DFT results

At the rev-vdW-DF2 level, Ru(0001) with adsorbed cyclo-CCH(O)CH₂CH₂CCHCH₂CH shows a net Bader charge on the adsorbate of -1.15 e, a work function change on adsorption (one adsorbate per 1.02 nm²) of -0.79 eV and a highest harmonic wavenumber of the adsorbate of 2995 cm-1.

According to rev-vdW-DF2, MoCl₄ adsorbed on Mo(110) already carrying 10.7 Si adatoms per square nanometre (1.12 nm² of surface per periodic cell) has a net Bader charge on the adsorbate of -1.04 e, a work function change on adsorption of 0.28 eV and a highest harmonic wavenumber of the adsorbate of 385 cm-1.

According to rev-vdW-DF2, H adsorbed on the Ir(111) surface with 1.9 preadsorbed EtCp ligands per nm² (1.61 nm² of surface per periodic cell) has a net Bader charge on the adsorbate of -0.10 e, a work function change on adsorption of 0.05 eV and a highest harmonic wavenumber of the adsorbate of 2099 cm-1.

At the r2SCAN+rVV10 level, HNMe2 adsorbed on amorphous SiO2 with 4.1 F per nm² (not dissociated, surface concentration 0.69E14 cm-2) (remark: one small patch, and a learned potential made the glass; the surface is metastable, as it has a lower form) shows a net Bader charge on the adsorbate of 0.08 e and a vacuum level shift on adsorption of -0.97 eV.